Computed values

Compound  Space group  Case  Method  Result
Cr  Pm-3n  Cu substituting for Cr (12-fold site), 1 in 32  hybrid DFT (HSE06)  electronic density of states near the Fermi level (within about 0.4 eV) 0.464 states/eV per atom
layered perovskite Sr2VO4  -  -  r²SCAN+D3(BJ)  electronic density of states near the Fermi level (within about 0.4 eV) 0.266 states/eV per atom; spin polarisation of the electronic states near the Fermi level 94.86 %; maximum local spin moment 0.858 Bohr magnetons